{"compound": "aqueous [Ga(C2H8N2)(OH)(H2O)3]²⁺", "system": "octahedral, singlet, ligand bound by 2 amine N; ligand, in any protonation state: ethylenediamine", "method": "B3LYP-D4/C-PCM with no outer waters", "O-H bond distance (most positive H) [Å]": 0.973, "vibrational ZPE [kJ/mol]": 536.4, "number of atoms directly bonded to the gallium atom": 6}
{"compound": "aqueous species Cu(C4H5NO4)(H2O)⁻", "system": "distorted T-shaped, singlet, ligand bound by 1 amine N and 1 carboxyl O; ligand, in any protonation state: iminodiacetate", "method": "B3LYP-D4/C-PCM with no outer waters", "O-H bond distance (most positive H) [Å]": 0.970, "vibrational ZPE [kJ/mol]": 327.4, "number of atoms directly bonded to the copper atom": 3}
{"compound": "aqueous [Ru(C5HF6O2)(H2O)4]²⁺", "system": "octahedral, doublet, ligand bound by 2 carbonyl O; ligand, in any protonation state: hexafluoroacetylacetonate", "method": "B3LYP-D4/C-PCM with no outer waters", "O-H bond distance (most positive H) [Å]": 0.975, "vibrational ZPE [kJ/mol]": 446.8, "number of atoms directly bonded to the ruthenium atom": 6}
{"compound": "[CrF(H2O)5]+ in water", "system": "OC-6 geometry, quintet", "method": "B3LYP-D4/C-PCM with no outer waters", "O-H bond distance (most positive H) [Å]": 0.972, "vibrational ZPE [kJ/mol]": 317.4, "number of atoms directly bonded to the chromium atom": 6}
{"compound": "[BOF(OH)2]²⁻(aq)", "system": "tetrahedral, spin multiplicity 1", "method": "B3LYP-D4/C-PCM with no outer waters", "O-H bond distance (most positive H) [Å]": 0.966, "vibrational ZPE [kJ/mol]": 92.7, "number of atoms directly bonded to the boron atom": 4}
{"compound": "[Fe(NO3)2(H2O)4]+ in water", "system": "octahedral, sextet, ligand bound by 2 O; ligand, in any protonation state: nitrate", "method": "B3LYP-D4/C-PCM with no outer waters", "O-H bond distance (most positive H) [Å]": 0.974, "vibrational ZPE [kJ/mol]": 345.5, "number of atoms directly bonded to the iron atom": 6}
{"compound": "[MoO3(C6H4NO2)(OH)]²⁻(aq)", "system": "distorted octahedral, singlet, ligand bound by 1 carboxyl O and 1 ring N; ligand, in any protonation state: picolinate", "method": "B3LYP-D4/C-PCM with no outer waters", "O-H bond distance (most positive H) [Å]": 0.967, "vibrational ZPE [kJ/mol]": 301.4, "number of atoms directly bonded to the molybdenum atom": 6}
{"compound": "aqueous-phase [AlCl2(OH)(H2O)3]", "system": "S = 0 state in an octahedral environment", "method": "B3LYP-D4/C-PCM with no outer waters", "O-H bond distance (most positive H) [Å]": 0.972, "vibrational ZPE [kJ/mol]": 239.0, "number of atoms directly bonded to the aluminum atom": 6}
{"compound": "[Ca(H2PO4)(H2O)7]+ in water", "system": "dodecahedral, singlet, ligand bound by 1 phosphoryl O, protonated at phosphoryl O ×2; ligand, in any protonation state: phosphate", "method": "B3LYP-D4/C-PCM with no outer waters", "O-H bond distance (most positive H) [Å]": 0.973, "vibrational ZPE [kJ/mol]": 538.6, "number of atoms directly bonded to the calcium atom": 8}
{"compound": "aqueous-phase [RuO(HO2)(O2)(OH)(H2O)]", "system": "trigonal bipyramidal, triplet, ligand bound by 2 O, protonated at O; ligand, in any protonation state: peroxide", "method": "B3LYP-D4/C-PCM with no outer waters", "remark": "a ligand is largely a radical, so the oxidation state is only formal", "O-H bond distance (most positive H) [Å]": 0.974, "vibrational ZPE [kJ/mol]": 171.7, "number of atoms directly bonded to the ruthenium atom": 5}
{"compound": "aqueous [Co(C6H4N3)(H2O)5]²⁺", "system": "octahedral, quintet, ligand bound by 1 ring N; ligand, in any protonation state: benzotriazole", "method": "B3LYP-D4/C-PCM with no outer waters", "remark": "a ligand is largely a radical, so the oxidation state is only formal", "O-H bond distance (most positive H) [Å]": 0.971, "vibrational ZPE [kJ/mol]": 567.7, "number of atoms directly bonded to the cobalt atom": 6}
{"compound": "[Al(C2H5NO2)(OH)(H2O)4]2+ (solvent: water)", "system": "octahedral, singlet, ligand bound by 1 carboxyl O, protonated at amine N; ligand, in any protonation state: glycinate", "method": "B3LYP-D4/C-PCM with no outer waters", "O-H bond distance (most positive H) [Å]": 0.972, "vibrational ZPE [kJ/mol]": 522.2, "number of atoms directly bonded to the aluminum atom": 6}
{"compound": "aqueous [InCl(OH)(H2O)4]⁺", "system": "octahedral, singlet", "method": "B3LYP-D4/C-PCM with no outer waters", "O-H bond distance (most positive H) [Å]": 0.973, "vibrational ZPE [kJ/mol]": 292.4, "number of atoms directly bonded to the indium atom": 6}
{"compound": "[Zn(C4H4NO2)(H2O)5]+ in water", "system": "octahedral, singlet, ligand bound by 1 amide N; ligand, in any protonation state: succinimidate", "method": "B3LYP-D4/C-PCM with no outer waters", "O-H bond distance (most positive H) [Å]": 0.971, "vibrational ZPE [kJ/mol]": 533.7, "number of atoms directly bonded to the zinc atom": 6}
{"compound": "[Cr(HPO4)(H2O)5]+ in water", "system": "octahedral, quartet, ligand bound by 1 phosphoryl O, protonated at phosphoryl O; ligand, in any protonation state: phosphate", "method": "B3LYP-D4/C-PCM with no outer waters", "O-H bond distance (most positive H) [Å]": 0.973, "vibrational ZPE [kJ/mol]": 404.7, "number of atoms directly bonded to the chromium atom": 6}
{"compound": "H2SO3 (solvent: water)", "system": "singlet, protonated at O ×2; ligand, in any protonation state: sulfite", "method": "B3LYP-D4/C-PCM with no outer waters", "O-H bond distance (most positive H) [Å]": 0.982, "vibrational ZPE [kJ/mol]": 83.1}
{"compound": "[Ni(C2H3N3)(H2O)5]2+ (solvent: water)", "system": "octahedral, triplet, ligand bound by 1 ring N, protonated at ring N; ligand, in any protonation state: 1,2,4-triazole", "method": "B3LYP-D4/C-PCM with no outer waters", "O-H bond distance (most positive H) [Å]": 0.971, "vibrational ZPE [kJ/mol]": 489.1, "number of atoms directly bonded to the nickel atom": 6}
{"compound": "aqueous [Ta(C4H4O6)(OH)3(H2O)]", "system": "distorted octahedral, singlet, ligand bound by 1 alcohol O and 1 carboxyl O, protonated at alcohol O and carboxyl O; ligand, in any protonation state: L-tartrate", "method": "B3LYP-D4/C-PCM with no outer waters", "O-H bond distance (most positive H) [Å]": 0.970, "vibrational ZPE [kJ/mol]": 409.1, "number of atoms directly bonded to the tantalum atom": 6}
{"compound": "aqueous [Zn(C3H3NS)(H2O)5]²⁺", "system": "octahedral, singlet, ligand bound by 1 ring N; ligand, in any protonation state: thiazole", "method": "B3LYP-D4/C-PCM with no outer waters", "O-H bond distance (most positive H) [Å]": 0.971, "vibrational ZPE [kJ/mol]": 469.1, "number of atoms directly bonded to the zinc atom": 6}
{"compound": "[Cu(C6H5N3)(H2O)2]+ in water", "system": "distorted T-shaped, singlet, ligand bound by 1 ring N, protonated at ring N; ligand, in any protonation state: benzotriazole", "method": "B3LYP-D4/C-PCM with no outer waters", "O-H bond distance (most positive H) [Å]": 0.971, "vibrational ZPE [kJ/mol]": 409.4, "number of atoms directly bonded to the copper atom": 3}
{"compound": "aqueous species VF5(OH)⁻", "system": "S = 0 state in an octahedral environment", "method": "B3LYP-D4/C-PCM with no outer waters", "O-H bond distance (most positive H) [Å]": 0.975, "vibrational ZPE [kJ/mol]": 61.6, "number of atoms directly bonded to the vanadium atom": 6}
{"compound": "[TeO2F2(OH)2]²⁻(aq)", "system": "S = 0 state in an octahedral environment", "method": "B3LYP-D4/C-PCM with no outer waters", "O-H bond distance (most positive H) [Å]": 0.973, "vibrational ZPE [kJ/mol]": 92.4, "number of atoms directly bonded to the tellurium atom": 6}
{"compound": "aqueous-phase [Ru(C2O4)(OH)(H2O)3]", "system": "octahedral, doublet, ligand bound by 2 carboxyl O; ligand, in any protonation state: oxalate", "method": "B3LYP-D4/C-PCM with no outer waters", "O-H bond distance (most positive H) [Å]": 0.973, "vibrational ZPE [kJ/mol]": 305.5, "number of atoms directly bonded to the ruthenium atom": 6}
{"compound": "aqueous species AsO(OH)2⁻", "system": "trigonal-pyramidal geometry, singlet state", "method": "B3LYP-D4/C-PCM with no outer waters", "O-H bond distance (most positive H) [Å]": 0.974, "vibrational ZPE [kJ/mol]": 73.1, "number of atoms directly bonded to the arsenic atom": 3}